First-principles data

1. LaTi0.5Pd0.5O3 [Pnma], randomly substituted solid solution: r2SCAN+U formation energy from the elements -3.0 eV per atom
2. TlAg2IrBr8 [P2/m]: r2SCAN+rVV10 formation energy from the elements -0.5 eV per atom